[r2SCAN+rVV10] Cs2Zn13Al2 (P321): energy of formation = 0.0 eV per atom
[r2SCAN+rVV10] In3Te2 (P-3m1): energy of formation = -0.3 eV per atom
[r2SCAN+rVV10] CuBTe2 (I-42d, no. 122): energy of formation = 0.1 eV per atom
[r²SCAN] Tl9NaTe6 (I4/m, no. 87): energy of formation = -0.4 eV per atom
[r²SCAN] InCuFe2Ta2HfSb2 (Imm2, no. 44): energy of formation = -0.1 eV per atom
[r²SCAN] Ga2CdGeN4 (I-42m, no. 121): energy of formation = -0.3 eV per atom
[r²SCAN] Hg4NiMg (Cmmm, no. 65): energy of formation = 0.0 eV per atom
[r2SCAN+rVV10] Mo2Bi6O15 (P1, no. 1): energy of formation = -1.6 eV per atom
[r²SCAN] B20 MnSi (P213, no. 198): energy of formation = -0.3 eV per atom [lab value: formation enthalpy -58.8 kJ/mol, or -0.305 eV/atom (298 K)]
[r²SCAN] VAl2CuN4 (I-42m, no. 121): energy of formation = -1.0 eV per atom
[r²SCAN] W3ReSi8 (P4/mmm): energy of formation = -0.3 eV per atom
[r2SCAN+rVV10] AlIn2CaH4 (I-42m, no. 121): energy of formation = 0.0 eV per atom
[r2SCAN+rVV10] HgMgS2 (P-4m2, no. 115): energy of formation = -0.7 eV per atom
[HSE] Cs2InAlF6 (Fm-3m): energy of formation = -3.0 eV per atom
[r2SCAN+D4] TiTe3 (P21/m, no. 11): energy of formation = -0.6 eV per atom
[r²SCAN] Zn7Ta33 (P21/m, no. 11): energy of formation = 0.0 eV per atom
[r²SCAN] W3ZrLuC5 (Pmn21, no. 31): energy of formation = -0.4 eV per atom
[r²SCAN] Zn3Cu18Pt10Ca (P4/mmm, no. 123): energy of formation = -0.2 eV per atom
[r²SCAN] SnY14Li2Si15 (Pmm2, no. 25): energy of formation = -0.8 eV per atom
[r2SCAN+rVV10] Al2Fe3Si3 (P-1, no. 2): energy of formation = -0.3 eV per atom
[r2SCANh] PbCu16In8B7Se31Br (P1): energy of formation = -0.4 eV per atom
[r²SCAN] Pd6Mg2Si (Fm-3m, no. 225): energy of formation = -0.6 eV per atom
[r²SCAN] Hg (P6/mmm, no. 191): energy of formation = 0.0 eV per atom
[r²SCAN] CsNi32Al22Te2 (P4/mmm): energy of formation = -0.6 eV per atom
[r2SCAN+rVV10] Ta3S4 (P-3m1, no. 164): energy of formation = -1.1 eV per atom
[r2SCANh] CuIn8Al7O24 (P-6m2): energy of formation = -2.4 eV per atom
[r2SCAN+rVV10] KCu2SiSe4 (I-42m): energy of formation = -0.5 eV per atom
[r2SCANh] Ca24IrSb7B8O24 (P-3m1, no. 164): energy of formation = -2.6 eV per atom
[r²SCAN] Sn9Fe14Sb (Amm2, no. 38): energy of formation = 0.2 eV per atom
[GGA-PBEsol] Pd24CuPr4K3O32 (Imm2, no. 44): energy of formation = -1.1 eV per atom
[r²SCAN] Be2SiO4 (I-42d, no. 122): energy of formation = -2.9 eV per atom [lab value: Be2SiO4 (phenacite, R-3): formation enthalpy -512.5 kcal/mol (298 K)]
[r²SCAN] ZnB4N4 (P31m, no. 157), non-spin-polarized: energy of formation = -1.1 eV per atom